Q: What does rev-vdW-DF2 give for CH3CCHC(CH2)O/Ni2Al3(10-11) (Al-terminated)?
A: The shortest C–Al bond length between adsorbate and surface is 2.15 Å, the shortest O–Al bond length between adsorbate and surface is 1.97 Å, the maximum C–C bond distance in the adsorbate is 1.55 Å and the r(C–O) within the adsorbate is 1.35 Å.